Crystal & Symmetry & Functional & Remark & Mixing enthalpy with respect to C2/c BaLaF5 and C2/c SrLaF5 [meV per atom] \\
\hline
BaSrLa2F10 & C2 & BEEF-vdW & doubtful: the cell and its end members may not have kept one structure & 2.174 \\